DFT results

m-ZrO₂ (space group P21/c) with substitutional Sc at 3.12% of cation sites and H at 1.56% of anion sites, stress-free, one quasi-random Zr31ScO63H cell | r2SCAN+rVV10 (remark: not checked against measurements) | arithmetic mean of the Voigt and Reuss bulk moduli 177 GPa | polycrystalline shear modulus in the Hill approximation 92 GPa